Calculated properties

## substitutional Ru (Ni site) at the (011) twin boundary of NiSi in the MnP structure, 1.51 solute atoms/nm²
PBEsol results
remark: not checked against measurements
segregation energy from the same sort of site in bulk NiSi (negative if bound) (most stable site): -0.08 eV